We ran HSE06 on Li2Ni13Au5 (space group I-4) (distant pair) (remark: doubtful: the run may have ended in a false, metastable or unconverged electronic or spin state) and found that its density of states within about 0.4 eV of the Fermi level is 0.274 states/eV per atom, its spin polarisation near the Fermi level is -24.63 %, its net spin moment of the cell is 11.2 μB and its largest spin moment on one atom is 0.967 μB. We ran r2SCAN on Ta3Nb3W4Mo2 (space group I4/mmm) and found that its volume is 17 Å³/atom. We ran PBEsol on the (100) surface plane of TaNb2Mo5 (space group I4/mmm) (4.5 Å thick layer) (remark: doubtful) and found that its density of states within about 0.2 eV of the Fermi level is 1.325 states/eV per atom. When potassium-site rubidium (site 2 of 3) in K$_{3}$WO$_{3}$F$_{3}$ (space group R3, no. 146) (1 out of 12) is calculated with r2SCAN, the lattice constant a is 6.263 Å, the lattice constant c is 15.29 Å, the mean distance from the doped site to its 6 nearest neighbours is 2.724 Å and the change in volume per atom is 1.311 %. When the (110) surface of RuCo2GeSi2 (space group P4mm) (4.1 Å film) is calculated with PET-OMat-S (machine-learned potential), the surface energy is 1.2 J/m2. When Ca6FeN5 (space group P63/mcm) is calculated with HISS, the largest spin moment on one atom is 2.650 μB. We ran HSE06 on Ta at the Ti position (Ta_{Ti}) in Ti2Rh5Si (space group Pbam) (with 12.5% tantalum) and found that its density of states within about 0.4 eV of the Fermi level is 0.273 states/eV per atom. We ran r2SCAN on the neutral Ag self-interstitial (Ag_{i}) in BaSr2Ag6 (space group P6/mmm) (simulation box of 27 atoms) and found that its largest shift of a host atom is 1.127 Å.